Calculated properties

GGA-PBEsol run on Ni9PbGe2 (space group P-3m1) (remark: doubtful: the average over energy may be far from the value at the Fermi level itself, and can even change the other way) finished: density of states within about 0.4 eV of the Fermi level = 0.776 states/eV per atom
r2SCAN+D3(BJ) run on wurtzite ZnSe (space group P63mc) finished: calculated widest gap near the Fermi level = 1.990 eV, calculated gap between filled and empty levels = 1.990 eV [measured: band gap = 2.8 eV (wurtzite)]
GGA-PBEsol run on ordered Ga0.6Al0.4As0.4Sb0.6 (100) surface (space group No. 119), slab thickness = 8.4 Å (remark: doubtful: the cells may differ in a second way, such as a distortion that only some of them made, so their differences needn't come from the stated change) finished: ionization potential = 4.7 eV
HSE run on RuPbTeO6 (11-20) surface (space group No. 149), slab thickness = 10.5 Å finished: calculated band gap = 1.0 eV
rSCAN run on Ga2AlIn2P3S3 (space group No. 25) (remark: doubtful: it includes the strain energy of another functional's geometry) finished: energy of mixing from In2Ga3P3S3 and In2Al3P3S3 in the Pmm2 structure = 9.859 meV/atom
r²SCAN run on ordered Li2BaAs0.5P1.5 (space group No. 38) finished: hole mass (harmonic mean over directions) = 0.449 m_e, shear modulus (Hill average) = 40.05 GPa, Young's modulus (Hill average) = 92.67 GPa, highest zone-centre vibration of the computed cell = 398.1 cm⁻¹, energy of mixing from Li2BaAs2 and Li2BaP2 in the I4/mmm structure = 4.669 meV/atom, Poisson's ratio (Hill average) = 0.157
r²SCAN run on rubidium potassium lanthanum bromide (RbK2LaBr6) (space group No. 146), Ba substitutional on La, 1-in-4 replacement finished: net spin moment of the cell = 1 μB, largest spin moment on one atom = 0.214 μB
GGA-PBEsol run on rubidium thallium sulfide (RbTlS) (space group No. 160), Ra substitutional on Rb, 1-in-12 replacement (remark: doubtful: the moment doesn't fit the electron count, so bands are partly filled on this k-mesh) finished: net spin moment of the cell = 0.750 μB, largest spin moment on one atom = 0.042 μB
GGA-PBEsol run on Ga7P3As2Sb2 (space group No. 1), neutral Ga monovacancy (site 1 of 7), supercell size: 28 atoms finished: calculated widest gap near the Fermi level = 0.421 eV, calculated gap between filled and empty levels = 0.000 eV
DFT-LDA run on zinc-blende InSb, Zn substitutional on In, 1-in-16 replacement (remark: doubtful: it includes the strain energy of another functional's geometry) finished: substitution energy = 0.5 eV
r²SCAN run on Pt-Ni-Al compound PtNi2Al3 (space group No. 47), Ga substitutional on Al (next to 6 Al, 6 Ni and 2 Pt), 1-in-12 replacement finished: density of states within about 0.4 eV of the Fermi level = 0.401 states/eV per atom
HISS run on CsClF (110) surface (space group No. 139), slab thickness = 6.0 Å finished: ionization potential = 7.7 eV
DFT-LDA run on AcBr2I (space group Cmcm), neutral Br vacancy, 24-atom cell finished: net spin moment of the cell = 0.998 μB, largest spin moment on one atom = 0.084 μB
HSE run on Ti-Mo-Al compound Ti3Mo3Al2 (space group No. 155), (10-10) facet, slab thickness = 10.2 Å finished: density of states within about 0.2 eV of the Fermi level = 0.665 states/eV per atom
GGA-PBEsol run on tantalum vanadium nitride (TaV3N3) (space group No. 12) finished: density of states within about 0.4 eV of the Fermi level = 0.627 states/eV per atom, energy of mixing from V4N3 and Ta4N3 in the I4/mmm structure = 30.71 meV/atom
HSE run on Sn2Ge5Se2Te5 (space group No. 8), I substitutional on Se (next to 6 Ge), 1-in-6 replacement (remark: doubtful: it includes the strain energy of another functional's geometry) finished: substitution energy = 1.0 eV